* monoclinic Au1 Co1 Cu4 Sn6(100) slab (C2/m), 18.7 Å thick film: SG4 WF 4.40 eV
* CoCuSn4 (R-3m), (11-20) surface, 4.4 Å film: r2SCAN WF 4.36 eV
* tetragonal Mo1 V2(110) slab (I4/mmm), 8.5 Å thick film: LDA WF 5.14 eV
* tetragonal Co5 Cr1 Ga4(110) slab (P4/mmm), 8.0 Å thick film: HSE06 (remark: doubtful) WF 4.34 eV
* Mg6Ir2Rh (P-3m1), (10-10) surface, 7.8 Å film: r2SCAN WF 3.76 eV
* cubic Au1 Mg1 Pd1 Zn1(110) slab (F-43m), 6.6 Å thick film: r2SCAN WF 4.36 eV
* monoclinic Ag1 As2(001) slab (P2_1/c), 7.7 Å thick film: PBEsol (remark: doubtful) WF 4.92 eV
* PdAuAg, (100) film, about 9 Å thick (on the ordered crystal's own axes), with Cu for the outermost Ag: r2SCAN WF 4.97 eV
* Sc1 Zn3 Zr1, (010) slab, slab thickness of about 13 Å, surface indexed in the ordered cell: vdW-DF-cx WF 3.16 eV
* orthorhombic C2 Co1 La1(010) slab (Amm2), 11.3 Å thick film: PBEsol WF 3.60 eV
* hexagonal Se2 Sn1 Ta1(11-20) slab (P6_3/mmc), 5.1 Å thick film: v2-sregTM WF 4.67 eV
* Cu1 Ga1 Mn1, (11-20) slab, thickness ≈ 8 Å: HSE06 (remark: doubtful) WF 4.53 eV